α-cristobalite SiO2(101) with a single-silanol density of 4.9 nm⁻², band of the O-H stretch of weakly hydrogen-bonded OH bonded to Si (3 modes per cell) at the reacting site after the step O-SiMe3* + WF6 → O-WF5* + SiMe3F (earlier: SiMe3(NMe2) binds at O-H and loses NMe2 as HNMe2), cell area 1.6 nm² by r2SCAN+rVV10 (remark: not checked against measurements; the product may have lower forms) => infrared intensity (per cell, field normal to the surface) 68 km/mol